DFT results

MACE-MPA-0 (machine-learned potential) predicts that NiAgCu2 (R3m) has a lowest optical phonon at the zone centre (negative if imaginary) of 62.15 cm⁻¹.
PET-OMat-S (machine-learned potential) predicts that CuLi₂Sn (F4̄3m) has a lowest optical phonon at the zone centre (negative if imaginary) of 134.6 cm⁻¹.
GGA-PBE gives 3C-SiC (F-43m) (-3% biaxial strain in the (001) plane, other dimensions held) a lowest optical phonon at the zone centre (negative if imaginary) of 825.7 cm⁻¹.
SevenNet-l3i5 (machine-learned potential) predicts that Zn2GaAl3O8 (Cm) has a lowest optical phonon at the zone centre (negative if imaginary) of 100.7 cm⁻¹.
LDA predicts that 1T-HfSe2 (P-3m1) (-1.5% biaxial strain in the (0001) plane, other dimensions held) has a lowest optical phonon at the zone centre (negative if imaginary) of 105.5 cm⁻¹.
GGA-PBE gives InAlP2 (P-4m2) a lowest optical phonon at the zone centre (negative if imaginary) of 101.5 cm⁻¹.
GGA-PBEsol predicts that CdS (P63mc) (on the lattice of CdSe) has a lowest optical phonon at the zone centre (negative if imaginary) of 50.06 cm⁻¹.
GFN1-xTB (tight binding) gives B6N5P (P-6m2) a lowest optical phonon at the zone centre (negative if imaginary) of -878.0 cm⁻¹.
PET-OMat-S (machine-learned potential) predicts that Cs2SnCdI6 (P4/m) has a lowest optical phonon at the zone centre (negative if imaginary) of -46.40 cm⁻¹.
LDA predicts that Cu3IBr2 (P-3m1) has a lowest optical phonon at the zone centre (negative if imaginary) of -37.32 cm⁻¹.
GGA-PBEsol predicts that Al₂NP (P3m1) ((101̄0) biaxial strain, ε = -1.2%) has a lowest optical phonon at the zone centre (negative if imaginary) of 143.3 cm⁻¹.
PBE+D3(BJ) predicts that Bi₂O₂Se (I4/mmm) (-4.5% axial strain along [001] at fixed cross-section) has a lowest optical phonon at the zone centre (negative if imaginary) of 63.30 cm⁻¹.